Relaxed structures from a DFT study of interstitial H near the interface of amorphous HfO2 on amorphous Al2O3

They can include metastable forms and reference structures, such as a clean host or a free molecule. Learned potentials proposed many of the starting structures, and made any amorphous part.

A periodic cell (Al52HHf40O158, net moment 1 μB), relaxed in HSE06:
251
Lattice="11 0 0 0 11 0 0 0 23.3476" pbc="T T T"
Al 7.754 5.73 0.008
Al 3.298 7.166 0.051
O 0.742 4.522 0.159
Hf 0.021 6.552 0.281
Hf 1.174 9.511 0.327
Hf 4.694 2.275 0.429
O 2.392 0.176 0.515
O 9.664 3.068 0.514
O 3.745 5.461 0.55
O 7.075 7.258 0.62
Hf 8.158 1.824 0.796
Hf 4.479 10 1.003
Hf 8.01 8.95 1.083
O 1.689 7.621 1.216
O 9.97 8.191 1.166
O 4.386 7.824 1.374
O 8.567 10.968 1.459
O 7.442 4.992 1.615
O 0.981 1.953 1.67
O 6.279 9.833 1.816
O 5.039 3.732 1.949
Hf 5.334 5.813 1.881
O 4.376 1.098 1.983
O 10.154 5.606 2.023
Hf 0.037 3.762 2.155
O 0.78 9.925 2.307
O 7.009 1.742 2.558
Hf 2.315 0.723 2.736
O 3.336 9.902 2.653
O 1.613 4.436 3.045
Hf 2.829 7.974 3.128
Hf 10.559 8.472 3.14
O 8.4 9.051 3.177
O 3.839 6.257 3.337
Hf 8.424 5.267 3.362
Hf 7.333 10.901 3.401
O 9.518 3.465 3.537
O 6.564 6.438 3.526
Hf 5.302 2.596 3.645
O 1.043 7.31 3.811
O 3.47 1.82 4.101
O 9.401 6.995 4.166
O 7.073 3.93 4.346
O 8.971 0.555 4.44
O 1.245 0.82 4.423
O 4.545 4.217 4.584
Hf 2.652 5.008 4.59
O 6.292 9.694 4.689
Hf 7.472 7.932 4.772
O 3.244 8.465 5
O 10.675 9.178 5.024
O 6.47 1.479 5.062
Hf 8.387 2.475 5.062
Hf 10.743 0.126 5.497
O 1.85 3.429 5.525
Hf 5.796 5.509 5.617
O 7.811 5.988 5.685
Hf 10.769 7.132 5.942
O 5.744 7.506 5.879
O 1.516 6.02 6.042
Hf 4.674 9.248 6.047
O 4.183 0.214 6.079
Hf 2.638 1.576 6.061
O 10.181 5.077 6.062
O 10.277 2.039 6.202
O 8.428 8.649 6.307
O 3.937 5.568 6.726
O 1.42 0.011 6.794
O 4.319 2.757 6.844
O 8.156 3.191 6.889
Hf 0.686 4.074 7.041
Hf 5.621 1.217 7.236
O 1.021 8.2 7.281
O 7.698 0.846 7.421
Hf 8.522 5.105 7.435
O 9.914 10.598 7.446
O 6.387 4.998 7.507
Hf 2.613 6.931 7.737
Hf 7.941 9.852 7.716
O 5.886 10.111 7.718
O 1.695 2.417 7.815
O 9.785 6.885 7.765
O 3.746 8.666 7.895
Hf 9.39 1.749 8.116
Hf 4.721 4.17 8.319
Hf 0.691 9.944 8.331
O 10.117 3.786 8.404
O 1.596 5.25 8.405
O 3.898 0.798 8.681
O 5.904 2.526 8.831
O 0.082 0.889 9.335
O 4.107 5.995 9.332
O 8.164 8.752 9.344
O 8.448 5.496 9.49
Hf 4.307 9.936 9.463
Hf 2.206 1.683 9.641
O 3.302 3.522 9.694
Hf 9.525 7.271 9.708
O 2.143 10.324 9.753
O 2.02 7.26 9.874
O 10.943 8.759 9.862
O 8.829 2.232 9.981
O 5.782 8.549 10.104
Hf 2.221 5.23 10.33
O 5.891 0.071 10.406
O 0.885 3.707 10.546
Hf 9.631 4.032 10.511
Hf 5.485 2.1 10.782
O 5.614 4.134 10.895
Hf 4.709 7.095 10.924
O 10.574 6.007 10.98
Hf 7.29 9.758 10.995
Hf 10.159 0.786 11.229
O 3.606 8.831 11.193
O 3.667 1.488 11.253
Hf 1.517 8.822 11.29
O 1.246 1.369 11.617
O 8.846 8.16 11.726
O 8.24 0.335 11.849
O 3.274 6.01 11.997
O 6.43 6.585 11.971
H 9.558 8.784 12.031
O 10.164 2.668 12.054
O 8.347 4.452 12.06
Al 6.639 4.796 12.081
O 10.901 10.004 12.131
Al 0.867 3.107 12.224
O 6.428 2.125 12.63
Al 2.717 1.175 12.737
Al 10.783 6.229 12.735
O 1.137 7.413 12.808
O 6.914 9.136 12.95
Al 7.635 7.423 13.041
O 0.67 4.733 13.071
O 2.103 10.443 13.225
Al 8.121 1.391 13.318
O 2.235 2.874 13.361
O 9.137 6.337 13.569
Al 2.772 6.63 13.626
O 4.225 0.644 13.654
O 9.833 0.745 13.696
O 6.646 4.65 13.861
Al 0.324 10.668 13.867
Al 8.428 4.569 13.994
O 3.547 8.216 14.004
Al 5.606 1.586 14.122
O 8.655 2.833 14.293
Al 3.565 10.028 14.27
O 4.424 5.912 14.447
O 7.002 0.531 14.499
Al 6.845 9.767 14.625
Al 1.53 4.072 14.664
O 6.806 7.347 14.733
O 0.866 1.195 14.906
Al 10.23 2.112 14.918
Al 4.924 7.577 15.015
Al 5.421 4.644 15.104
O 1.981 5.824 15.056
O 10.82 9.639 15.22
O 5.232 2.84 15.345
O 10.836 3.825 15.336
O 5.198 9.514 15.263
O 8.226 9.22 15.604
O 8.442 5.212 15.811
O 3.065 10.802 15.791
Al 8.21 7.353 15.927
Al 2.193 1.342 16.044
O 2.404 3.192 15.986
O 9.973 7.101 16.232
O 9.645 1.226 16.333
Al 9.338 10.433 16.347
Al 10.243 5.189 16.442
Al 0.06 8.468 16.514
O 4.337 7.365 16.67
Al 2.263 6.256 16.799
O 5.856 4.9 16.865
Al 4.344 10.33 17.006
Al 5.504 2.427 17.118
O 1.629 7.925 17.154
O 5.29 0.759 17.305
O 7.248 2.862 17.346
Al 7.635 4.665 17.326
O 0.72 5.516 17.353
O 7.356 7.193 17.497
Al 8.501 1.66 17.563
O 10.357 9.714 17.636
O 8.017 10.982 17.61
O 2.476 1.554 17.752
Al 2.542 3.392 17.777
Al 5.615 7.646 17.821
O 9.599 4.387 17.95
O 3.19 5.187 17.878
O 5.527 9.366 18.024
O 2.961 10.077 18.214
O 4.408 3.184 18.391
Al 4.898 4.996 18.435
Al 2.114 8.664 18.695
Al 6.88 10.262 18.7
O 1.176 3.558 18.952
Al 0.156 5.053 19.035
O 9.12 2.06 19.132
O 7.617 5.133 19.06
O 5.31 6.593 19.171
Al 10.692 10.387 19.243
Al 2.679 0.518 19.255
Al 8.005 6.977 19.277
O 9.722 6.888 19.53
O 7.649 8.87 19.506
O 0.853 0.645 19.566
Al 8.818 3.847 19.585
O 0.671 8.992 19.682
O 1.112 6.26 19.982
O 3.046 7.929 19.963
O 6.694 0.438 20.09
Al 1.002 2.322 20.201
O 2.754 2.01 20.28
O 5.345 4.449 20.263
Al 3.973 3.234 20.392
O 9.44 10.786 20.389
Al 8.256 1.289 20.525
Al 0.001 7.563 20.476
O 10.264 4.229 20.552
O 3.759 10.654 20.554
Al 2.682 6.325 20.809
O 7.83 3.051 20.855
Al 5.711 6.101 20.984
O 7.249 6.991 20.991
O 2.981 4.55 21.142
Al 7.234 8.726 21.206
Al 3.967 8.898 21.157
Al 5.273 0.309 21.252
O 5.059 2.257 21.425
O 5.652 9.382 21.517
Al 6.382 3.5 21.642
O 4.314 6.976 21.73
O 0.485 2.43 21.912
Al 9.519 10.629 22.135
O 0.061 8.094 22.192
O 8.462 1.017 22.298
Al 10.368 3.881 22.361
O 6.391 5.105 22.404
O 8.361 9.315 22.437
O 1.931 6.367 22.458
O 9.422 5.54 22.742
O 3.111 8.968 22.804
Al 2.5 4.579 22.916
O 0.057 10.953 22.875
O 5.153 0.381 23.029
O 2.828 2.816 23.239
Al 1.347 1.58 23.281
O 6.617 2.729 23.291

A periodic cell (Al52HHf40O158, charge -1), relaxed in HSE06:
251
Lattice="11 0 0 0 11 0 0 0 23.3476" pbc="T T T"
Al 7.78 5.731 0.014
Al 3.321 7.177 0.042
O 0.767 4.53 0.158
Hf 0.048 6.565 0.27
Hf 1.201 9.531 0.35
Hf 4.717 2.294 0.443
O 2.414 0.194 0.511
O 9.685 3.071 0.513
O 3.773 5.471 0.542
O 7.117 7.263 0.623
Hf 8.181 1.829 0.806
Hf 4.519 10.008 0.993
Hf 8.054 8.951 1.11
O 1.736 7.633 1.181
O 10.026 8.214 1.163
O 4.425 7.831 1.359
O 8.596 10.97 1.454
O 7.467 4.993 1.62
O 1.015 1.966 1.684
O 6.309 9.836 1.831
Hf 5.364 5.822 1.889
O 4.395 1.125 1.989
O 5.065 3.746 1.959
O 10.186 5.636 2.023
Hf 0.074 3.785 2.167
O 0.82 9.92 2.324
O 7.034 1.738 2.564
O 3.373 9.923 2.622
Hf 2.354 0.738 2.762
O 1.628 4.43 3.085
Hf 2.905 7.981 3.101
Hf 10.644 8.4 3.151
O 8.439 9.041 3.189
O 3.896 6.252 3.332
Hf 8.434 5.265 3.374
Hf 7.375 10.899 3.418
O 9.539 3.468 3.518
O 6.604 6.464 3.534
Hf 5.324 2.612 3.663
O 1.157 7.263 3.735
O 3.527 1.794 4.146
O 9.433 6.972 4.186
O 7.102 3.934 4.345
O 9.016 0.574 4.422
O 1.296 0.849 4.452
O 4.548 4.206 4.619
Hf 2.653 5.091 4.646
Hf 7.52 7.939 4.817
O 6.381 9.716 4.758
O 3.304 8.529 4.951
O 10.744 9.167 4.987
O 6.502 1.488 5.067
Hf 8.422 2.485 5.061
Hf 10.784 0.108 5.481
O 1.939 3.457 5.58
Hf 5.75 5.536 5.648
O 7.79 5.997 5.73
O 5.817 7.553 5.924
O 10.077 4.989 6.048
O 1.354 5.996 6.047
Hf 10.591 7.127 6.048
O 4.241 0.219 6.106
Hf 2.685 1.587 6.129
Hf 4.698 9.236 6.086
O 10.291 2.054 6.188
O 8.606 8.559 6.341
O 3.836 5.851 6.456
O 1.45 10.989 6.812
O 8.097 3.128 6.916
O 4.403 2.767 6.996
Hf 0.642 4.065 7.013
Hf 5.704 1.178 7.211
O 0.97 8.188 7.275
O 7.75 0.752 7.366
O 9.946 10.585 7.374
O 6.303 4.968 7.511
Hf 8.47 5.054 7.457
Hf 2.56 6.911 7.676
O 1.644 2.393 7.823
O 9.789 6.744 7.839
Hf 8.002 9.763 7.798
O 5.925 10.092 7.777
O 3.725 8.647 7.878
Hf 9.401 1.714 8.084
Hf 0.661 9.912 8.332
O 10.091 3.738 8.404
O 1.554 5.252 8.387
Hf 4.914 3.993 8.624
O 3.84 0.748 8.681
H 7.862 8.047 8.804
O 5.996 2.296 8.961
O 0.03 0.833 9.329
O 4.139 5.879 9.304
O 8.383 5.395 9.504
Hf 4.274 9.907 9.46
Hf 2.186 1.633 9.632
O 3.213 3.481 9.672
O 8.642 10.232 9.662
Hf 9.414 7.226 9.802
O 10.943 8.635 9.85
O 2.098 10.29 9.761
O 8.801 2.16 9.943
O 2.159 7.239 9.899
O 5.795 8.492 10.087
Hf 2.206 5.178 10.289
Hf 9.573 3.979 10.507
O 5.763 10.943 10.535
O 0.799 3.74 10.572
O 5.634 3.992 10.783
Hf 5.56 1.896 10.926
Hf 4.578 7.106 10.868
O 10.486 5.975 11.005
Hf 7.284 9.692 11.07
Hf 10.068 0.705 11.196
O 3.579 8.87 11.223
O 3.663 1.512 11.269
Hf 1.467 8.816 11.298
O 8.366 7.914 11.391
O 1.224 1.373 11.591
O 8.143 0.381 11.904
O 10.099 2.584 12.041
O 3.224 5.932 12.005
O 6.172 6.482 12.025
O 8.256 4.414 12.06
Al 6.528 4.728 12.071
O 10.925 10.053 12.104
Al 0.795 3.082 12.223
Al 2.683 1.178 12.732
Al 10.726 6.218 12.747
O 6.4 2.151 12.753
O 1.104 7.381 12.802
Al 7.515 7.361 12.93
O 6.922 9.113 13.023
O 0.539 4.689 13.118
O 2.089 10.443 13.241
Al 8.112 1.376 13.391
O 2.18 2.875 13.355
O 9.053 6.358 13.536
Al 2.745 6.599 13.62
O 4.208 0.641 13.66
O 9.787 0.702 13.768
O 6.583 4.605 13.869
Al 0.299 10.657 13.862
Al 8.367 4.559 13.971
O 3.524 8.191 14.011
Al 5.578 1.552 14.214
O 8.655 2.836 14.322
Al 3.546 10.014 14.271
O 4.366 5.872 14.49
O 6.982 0.508 14.571
Al 1.487 4.053 14.666
O 6.752 7.307 14.734
Al 6.838 9.732 14.675
O 0.856 1.185 14.907
Al 10.222 2.095 14.951
Al 4.9 7.541 15.016
Al 5.384 4.621 15.135
O 1.93 5.81 15.051
O 10.816 9.624 15.225
O 5.172 9.504 15.286
O 5.202 2.817 15.412
O 10.833 3.784 15.4
O 8.216 9.185 15.643
O 8.424 5.203 15.8
O 3.064 10.802 15.797
Al 8.197 7.306 15.88
Al 2.186 1.336 16.043
O 2.396 3.184 15.984
O 9.97 7.073 16.209
Al 9.333 10.416 16.35
O 9.657 1.212 16.37
Al 10.236 5.174 16.445
Al 0.045 8.446 16.511
O 4.323 7.354 16.681
Al 2.25 6.241 16.79
O 5.85 4.893 16.885
Al 4.348 10.306 17.003
Al 5.503 2.407 17.169
O 1.621 7.913 17.151
O 5.288 0.736 17.347
Al 7.631 4.671 17.337
O 7.245 2.855 17.379
O 0.711 5.509 17.364
O 7.364 7.161 17.488
Al 8.505 1.653 17.582
O 10.35 9.695 17.641
O 8.012 10.978 17.617
O 2.477 1.55 17.753
Al 2.531 3.386 17.775
Al 5.624 7.624 17.809
O 3.185 5.174 17.87
O 9.582 4.383 17.951
O 5.534 9.342 18.025
O 2.964 10.067 18.212
O 4.401 3.178 18.418
Al 4.89 4.992 18.445
Al 2.118 8.652 18.687
Al 6.875 10.255 18.701
O 1.17 3.55 18.957
Al 0.153 5.053 19.043
O 9.139 2.053 19.145
O 7.618 5.132 19.077
O 5.31 6.587 19.171
Al 10.697 10.378 19.242
Al 2.69 0.511 19.253
Al 8.017 6.975 19.271
O 9.737 6.873 19.518
O 7.662 8.867 19.504
O 0.862 0.634 19.567
Al 8.819 3.842 19.591
O 0.679 8.983 19.676
O 1.125 6.255 19.979
O 3.055 7.931 19.961
O 6.708 0.434 20.094
Al 1.01 2.311 20.205
O 2.76 2.001 20.285
O 5.353 4.449 20.271
Al 3.979 3.228 20.396
O 9.453 10.778 20.398
Al 8.27 1.281 20.533
Al 0.011 7.556 20.47
O 3.783 10.656 20.545
O 10.265 4.229 20.557
Al 2.697 6.327 20.802
O 7.832 3.041 20.851
Al 5.731 6.1 20.982
O 7.264 6.995 20.987
O 2.991 4.551 21.135
Al 7.255 8.728 21.211
Al 3.986 8.9 21.151
Al 5.29 0.315 21.256
O 5.072 2.259 21.425
O 5.67 9.387 21.522
Al 6.393 3.502 21.645
O 4.334 6.98 21.721
O 0.505 2.433 21.918
Al 9.534 10.626 22.147
O 0.064 8.084 22.176
O 8.48 1.018 22.303
Al 10.387 3.884 22.369
O 6.418 5.11 22.402
O 1.955 6.37 22.448
O 8.376 9.314 22.447
O 9.445 5.542 22.743
O 3.143 8.981 22.797
Al 2.524 4.591 22.914
O 0.071 10.951 22.88
O 5.185 0.398 23.032
O 2.853 2.831 23.239
Al 1.375 1.597 23.295
O 6.639 2.736 23.293

A periodic cell (Al52Hf40O158), relaxed in r2SCAN:
250
Lattice="11 0 0 0 11 0 0 0 23.3476" pbc="T T T"
Al 7.795 5.748 -0.002
Al 3.326 7.167 0.049
O 0.768 4.525 0.16
Hf 0.063 6.569 0.239
Hf 1.192 9.518 0.362
O 2.429 0.182 0.533
Hf 4.713 2.304 0.459
O 9.685 3.105 0.536
O 3.769 5.46 0.555
O 7.113 7.261 0.643
Hf 8.184 1.857 0.807
Hf 4.535 9.999 0.988
O 10.061 8.238 1.138
Hf 8.081 8.951 1.092
O 1.698 7.615 1.263
O 4.43 7.821 1.358
O 8.593 10.986 1.438
O 7.52 4.99 1.605
O 0.999 1.952 1.681
Hf 5.42 5.82 1.834
O 6.324 9.813 1.822
O 4.435 1.124 2.011
O 5.1 3.753 1.962
O 10.256 5.688 2.04
Hf 0.104 3.783 2.151
O 0.864 9.901 2.356
O 7.087 1.77 2.608
Hf 2.359 0.717 2.74
O 3.429 9.917 2.659
O 1.694 4.405 3.048
Hf 2.976 7.976 3.135
Hf 10.758 8.261 3.102
O 8.5 9.051 3.154
Hf 8.489 5.289 3.366
O 4.003 6.274 3.38
Hf 7.395 10.895 3.37
O 9.576 3.495 3.521
O 6.642 6.499 3.47
Hf 5.32 2.608 3.675
O 1.272 7.128 3.837
O 3.49 1.818 4.109
O 9.519 6.993 4.168
O 7.102 3.961 4.306
O 9.014 0.518 4.429
O 1.295 0.827 4.431
O 4.528 4.218 4.58
Hf 2.637 5.116 4.603
Hf 7.582 7.978 4.733
O 6.407 9.742 4.732
Hf 8.439 2.467 5.002
O 3.332 8.479 5.008
O 10.864 9.099 4.956
O 6.511 1.526 5.117
Hf 10.797 0.06 5.445
Hf 5.832 5.585 5.427
O 1.933 3.506 5.591
O 7.898 6.006 5.558
O 5.885 7.567 5.887
Hf 10.782 7.175 6.046
O 4.237 0.216 6.067
Hf 2.666 1.562 6.053
O 10.33 1.998 6.099
O 10.286 5.114 6.088
Hf 4.738 9.262 6.093
O 1.548 6.048 6.198
O 8.616 8.643 6.249
O 4.023 5.703 6.627
O 4.356 2.723 6.742
O 8.272 3.197 6.83
O 1.46 10.96 6.799
Hf 0.837 4.165 7.157
O 6.449 4.925 7.241
Hf 5.69 1.256 7.254
Hf 8.567 5.144 7.318
O 1.099 8.194 7.378
O 9.963 10.631 7.405
O 7.785 0.874 7.475
Hf 7.981 9.885 7.595
O 5.954 10.159 7.71
O 1.674 2.382 7.822
Hf 2.706 6.948 7.805
O 9.774 6.951 7.792
Hf 9.527 1.817 8.014
O 3.842 8.678 7.952
Hf 4.774 4.213 8.053
Hf 0.693 9.945 8.349
O 10.172 3.83 8.413
O 2.067 5.091 8.484
O 3.946 0.84 8.596
O 6.035 2.662 8.848
O 8.282 5.609 9.306
O 0.048 0.862 9.362
O 4.563 5.791 9.426
O 8.46 9.287 9.385
O 3.697 3.247 9.531
Hf 4.338 10.111 9.509
Hf 2.2 1.694 9.668
O 2.126 10.404 9.728
Hf 9.416 7.321 9.805
O 8.842 2.115 9.899
O 0.104 8.58 9.907
O 2.532 7.105 9.973
O 5.827 8.615 10.027
O 5.89 0.149 10.435
Hf 9.178 4.084 10.423
Hf 2.883 4.924 10.457
O 1.457 3.567 10.551
Hf 5.348 2.251 10.781
Hf 4.554 7.345 10.796
O 10.327 5.868 10.933
Hf 7.271 9.727 11.062
O 3.616 1.307 11.228
Hf 10.167 0.988 11.254
O 3.593 9.087 11.264
O 8.319 7.847 11.436
Hf 1.462 9.008 11.382
O 1.184 1.408 11.721
O 4.607 3.989 11.682
O 7.786 4.223 11.709
O 8.284 0.32 11.761
O 10.22 2.979 11.872
O 10.918 10.151 12.052
Al 0.935 3.235 12.188
O 3.371 6.081 12.216
O 5.909 6.637 12.179
O 6.341 1.984 12.626
Al 10.628 6.156 12.646
O 0.933 7.458 12.743
Al 2.687 1.187 12.765
Al 5.064 5.216 12.848
Al 7.418 7.311 12.91
O 0.765 4.85 13.05
O 6.869 9.129 12.973
Al 8.006 1.328 13.262
O 2.054 10.41 13.251
O 2.232 2.906 13.402
Al 8.073 4.4 13.436
O 8.916 6.086 13.364
O 9.842 0.895 13.555
Al 2.4 6.744 13.583
O 4.147 0.644 13.722
Al 0.268 10.736 13.837
O 6.402 4.521 13.902
O 8.565 2.857 14.126
O 3.397 8.154 14.08
Al 5.567 1.539 14.157
Al 3.512 10.003 14.31
O 6.976 0.463 14.523
O 4.45 5.715 14.525
Al 1.516 4.099 14.685
O 6.705 7.321 14.722
Al 6.787 9.678 14.657
O 0.814 1.214 14.917
Al 10.154 2.188 14.859
Al 4.828 7.496 15.016
O 1.955 5.862 15.079
O 10.726 9.686 15.159
O 10.8 3.848 15.298
O 5.112 9.463 15.267
Al 5.447 4.49 15.35
O 5.227 2.693 15.526
O 8.148 9.173 15.663
O 3.03 10.806 15.835
O 8.342 5.316 15.945
Al 8.134 7.249 15.931
O 2.372 3.209 16.012
Al 2.146 1.353 16.056
O 9.959 7.121 16.112
O 9.53 1.255 16.236
Al 9.237 10.435 16.347
Al 10.164 5.212 16.402
Al 0.012 8.5 16.454
O 4.24 7.263 16.672
Al 2.252 6.277 16.825
O 5.83 4.891 17.02
O 1.577 7.949 17.142
Al 4.267 10.295 17.066
Al 5.508 2.314 17.295
O 0.674 5.528 17.33
Al 7.628 4.69 17.428
O 7.225 2.858 17.464
O 7.286 7.204 17.532
O 7.991 0.013 17.637
O 5.332 0.633 17.554
Al 8.523 1.683 17.589
O 10.328 9.745 17.599
O 2.495 1.549 17.764
Al 2.52 3.385 17.8
Al 5.542 7.58 17.823
O 3.149 5.165 17.927
O 9.583 4.367 17.971
O 5.428 9.284 18.023
O 2.895 10.078 18.25
O 4.378 3.147 18.476
Al 4.847 4.967 18.536
Al 6.728 10.333 18.643
Al 2.054 8.658 18.702
O 1.146 3.543 18.947
Al 0.143 5.042 19.004
O 9.168 2.051 19.162
O 7.627 5.17 19.151
O 5.248 6.583 19.216
Al 10.647 10.394 19.223
Al 2.642 0.519 19.29
Al 7.962 7.048 19.288
O 9.678 6.958 19.512
O 7.553 8.938 19.49
O 0.813 0.653 19.552
Al 8.818 3.852 19.622
O 0.628 9.008 19.677
O 1.077 6.264 19.974
O 3.008 7.94 19.974
O 6.669 0.455 20.12
Al 0.944 2.323 20.21
O 2.7 2.002 20.329
O 5.324 4.448 20.318
Al 3.934 3.212 20.441
O 9.424 10.772 20.404
Al 8.252 1.275 20.533
Al 10.967 7.579 20.465
O 10.274 4.231 20.568
O 3.751 10.664 20.571
O 7.805 3.039 20.848
Al 2.654 6.331 20.801
Al 5.715 6.123 21.009
O 7.231 7.05 21.016
O 2.948 4.554 21.143
Al 7.216 8.794 21.203
Al 3.951 8.905 21.167
Al 5.263 0.328 21.284
O 5.042 2.262 21.46
O 5.624 9.403 21.59
Al 6.374 3.511 21.655
O 4.307 6.988 21.74
O 0.472 2.426 21.934
O 0.078 8.107 22.174
Al 9.542 10.644 22.151
O 8.5 1.048 22.309
Al 10.387 3.884 22.372
O 6.406 5.126 22.428
O 8.373 9.333 22.441
O 1.944 6.381 22.468
O 9.455 5.557 22.733
O 3.105 8.967 22.822
Al 2.518 4.579 22.928
O 0.087 10.966 22.893
O 5.197 0.414 23.061
Al 1.36 1.568 23.287
O 6.637 2.749 23.302
O 2.841 2.818 23.252
